Simulation summary

Q: What does HSE06 give for Ag15Ge2P15N32 (P1, No. 1)?
A: The calculated band gap is 2.74 eV.

Q: What does a learned potential (on structures that it relaxed and DFT didn't) give for LiSr3VO6 (R-3c, No. 167) (ion: O, by: vacancy, directions: 3)?
A: The migration barrier for O by vacancies in all three directions, by a learned potential is 0.73 eV.

Q: What does HSE06 give for CsNaLu2Te4 (R-3m, No. 166)?
A: The calculated band gap is 1.89 eV.

Task: estimate the r²SCAN+rVV10 result for Bi6O8Se (P4/mmm).
Answer: volume 18.8 Å³/atom